DFT results

Crystal, Symmetry, System, Theory, Remark, Step dipole per period along the edge (positive values lower the work function) [D]
cobalt metal, P63/mmc, "ledge along [0001] on the (10-10)-oriented surface, (3-1-20) vicinal slab, no reconstruction, step height 1 layer, terrace width 6.1 Å, short first interlayer spacing on the terrace, lowest-energy step-edge termination (PBEsol), minimum coordination number 7 at Co", RPBE on rescaled PBEsol geometries, such dipoles came out smaller than the few measured ones, 0.164
titanium(III) nitride, Fm-3m, "triangular-microfaceted close-packed step (B step) between Ti-terminated (111) terraces, unreconstructed single-layer step, vicinal (221) surface, terrace width 8.6 Å, second most stable edge termination in PBEsol at mid-range chemical potentials, lowest-coordinated atom Ti (CN 2), deficit of 0.33 N atoms per period relative to bulk and terraces", LDA on rescaled PBEsol geometries, such dipoles came out smaller than the few measured ones, 0.482
NiSi2, -, "open step along [11-2] on the (111) surface, fluorite structure, unreconstructed, terrace ending in a whole Si-Ni-Si layer, one layer high, from the vicinal (375) surface with terraces 9.5 Å wide, third lowest-energy edge termination in PBEsol at midway chemical potentials, whose least coordinated atom is Ni with 4 neighbours, with 1 fewer Si atom per period than the crystal and its terraces would have", GGA-PBEsol, "rough, as it depends on the slab's thickness; such dipoles came out smaller than the few measured ones", -0.032